DFT results

optB88-vdW//rev-vdW-DF2 gives the reaction CH3CH(CH3)OH* → CH3CH(CH3)O* + H* on Ru(0001) precovered with 2.9 tmm per nm² (1.02 nm² cell, tmm: trimethylenemethane) (remark: the same calculation in rev-vdW-DF2 missed its lab check on clean surfaces' barriers; it binds differently on the clean surface) a change in apparent activation energy relative to the clean surface, both measured from the gas phase of 0.82 eV. RPBE//rev-vdW-DF2 predicts that H$_{2}$* dissociation to 2 H* on (CH$_{3}$)$_{3}$CN/Mo(321) at a coverage of 3.0 (CH$_{3}$)$_{3}$CN/nm² (simulation cell of 1.67 nm² in the surface plane) (remark: the layer has a lower arrangement that the search missed; the layer rearranges into a higher form than its reference, and a lower one may exist; the search may have missed a lower arrangement of the layer; the clean surface's cell may differ in width) has a change in apparent activation energy relative to the clean surface, both measured from the gas phase of 0.63 eV. r2SCAN+rVV10//rev-vdW-DF2 gives the reaction Ir(C2H4)2(acac)* → Ir(C2H4)(acac)* + C2H4* on Ir(211) precovered with 7.7 NH per nm² (1.82 nm² cell, acac: acetylacetonate) (remark: the same calculation in rev-vdW-DF2 missed its lab check on clean surfaces' barriers; the barrier may be far too high, as the path may not begin at the reactant's lowest pose; it binds differently on the clean surface; the clean surface's value is doubtful) a change in apparent activation energy relative to the clean surface, both measured from the gas phase of 2.60 eV.